Simulation summary

LiAl₂(OH)₆Cl layered double hydroxide
functional: r²SCAN+rVV10
shear modulus: 26.2 GPa
Young's modulus: 67.3 GPa
Poisson ratio: 0.29
density: 2.08 g/cm³
hydrostatic bulk modulus: 48.2 GPa
universal anisotropy index: 4.0

LaAuBi (space group R3̄m)
functional: r²SCAN+rVV10
shear modulus: 22.0 GPa
Young's modulus: 59.5 GPa
Poisson ratio: 0.35
density: 10.4 g/cm³
hydrostatic bulk modulus: 66.7 GPa
universal anisotropy index: 0.68

Ti2MoFe5B2 (space group P4/mbm)
functional: DFT-r2SCAN
shear modulus: 169 GPa
Young's modulus: 421 GPa
Poisson ratio: 0.24
density: 7.66 g/cm³
hydrostatic bulk modulus: 273 GPa
universal anisotropy index: 0.02

Pd6BP (space group R-3)
functional: DFT-r2SCAN
shear modulus: 32.8 GPa
Young's modulus: 92.1 GPa
Poisson ratio: 0.40
density: 9.80 g/cm³
hydrostatic bulk modulus: 160 GPa
universal anisotropy index: 2.2

Sn₅W₈O₂₂ (space group P6₃/m)
functional: r²SCAN+U
shear modulus: 41.0 GPa
Young's modulus: 104 GPa
Poisson ratio: 0.27
density: 8.30 g/cm³
hydrostatic bulk modulus: 72.7 GPa
universal anisotropy index: 0.46

CaPdTe (space group P63mc)
functional: DFT-r2SCAN
shear modulus: 22.0 GPa
Young's modulus: 58.7 GPa
Poisson ratio: 0.33
density: 6.30 g/cm³
hydrostatic bulk modulus: 50.6 GPa
universal anisotropy index: 0.99

NbPd₆Sn (space group P4/mmm)
functional: DFT-r2SCAN
shear modulus: 72.2 GPa
Young's modulus: 192 GPa
Poisson ratio: 0.33
density: 11.3 g/cm³
hydrostatic bulk modulus: 184 GPa
universal anisotropy index: 0.25

Ta₂Nb₂Mn (space group I4/mmm)
functional: DFT-r2SCAN
shear modulus: 70.7 GPa
Young's modulus: 190 GPa
Poisson ratio: 0.34
density: 12.2 g/cm³
hydrostatic bulk modulus: 203 GPa
universal anisotropy index: 0.18